Simulation summary

According to r²SCAN, a Zn atom (neighbours O at 1.89 and 1.92 Å; nearest metal Zn at 2.45 Å; 2.24 Å from the defect) with the most spin in its sphere at an O vacancy holding one H (charge 0; as H on metal; the missing O was bonded to 1 In and 2 Zn; nearest metals Zn at 1.5 Å, Zn at 2.2 Å, In at 2.3 Å, Ga at 3.0 Å and Zn at 3.4 Å) in InGaZnO4 in a low-density amorphous state at 5.53 g/cm³ (remark: a learned potential made the glass; it may ionize in a larger cell; this form is never the stable one in HSE06) has a net s spin on the atom (in its PAW sphere) of 0.095 electrons, a net p spin on the atom (in its PAW sphere) of 0.062 electrons and a net d spin on the atom (in its PAW sphere) of 0.002 electrons.